DFT results

Zr6AuSn (space group Pm-3), Cd substituting for Sn, 1 in 4 by DFT (r2SCAN) => energy of substitution 1.3 eV
monoclinic ordered Ge0.5Si0.5O2 (space group P2_1/c, #14) by SevenNet-l3i5+D3(BJ) (machine-learned potential) => E_f -2.2 eV atom⁻¹
orthorhombic CaAlB3O7 (space group Cmme, #67), Cd_Al, 1/4 substitution by DFT (r2SCAN) => net spin magnetisation per cell 1 μ_B, largest atomic spin magnetic moment 0.203 μ_B
rhombohedral Sc8As3SeS4 (space group R-3m, #166), P_As, 1/6 substitution by hybrid DFT (HSE06) => energy of substitution -0.4 eV
ZrMo2N3 (space group P63/mcm), neutral Mo vacancy, 36-atom cell, from the pure elements by DFT (r2SCAN) => E_f 0.8 eV
D019 Ti3Sn (space group P63/mmc), (10-10) surface, 15.2 Å film by hybrid DFT (HSE06) => electron work function 4.4 eV
orthorhombic Hg3Zn3S4Se2 (space group Pmm2, #25) by DFT (r2SCAN) => unit-cell parameter a 4.015 Å, b 4.033 Å, unit-cell parameter c 17.51 Å
trigonal intermetallic Fe2Ni7 (space group P-31m, #162) by DFT (r2SCAN) => unit-cell parameter a 4.309 Å, unit-cell parameter c 6.053 Å
triclinic Sb2S3 (antimony trisulfide) (space group P-1, #2), 2D form, 2 monolayers by r2SCAN+D3(BJ) => direction-averaged hole mass m_h (harmonic mean) 1.360 mₑ
tetragonal intermetallic CoNiCu (110) surface (space group P4mm, #99), 3.5-Å-thick slab by DFT (r2SCAN) => E_surf 2.2 J m-2
Pt3NiCuAl7 (space group Amm2) by MS-PBEl => density of states within about 0.4 eV of the Fermi energy 0.364 states/eV per atom
triclinic CsAgRuBrCl5 (space group P1, #1) by PBEsol+DMFT => maximum long-time d-shell magnetic moment in the paramagnetic phase 1.725 μ_B, largest equal-time local magnetic moment of any d shell 2.109 μ_B